First-principles data

Calculations on an In atom (bonded to 5 O; 2.84 Å from the defect) at an O vacancy (charge +2; the missing O was bonded to 3 In and 1 Ga; nearest metals In at 2.0 Å, Ga at 2.2 Å, In at 2.4 Å, In at 2.8 Å and Zn at 3.5 Å) in low-density a-InGaZnO$_4$ (ρ = 4.75 g/cm³) with LAK on r2SCAN geometries (remark: such values missed their lab check, which had only other elements; a learned potential made the glass) yield a ¹¹⁵In quadrupolar coupling constant C_Q of -116 MHz.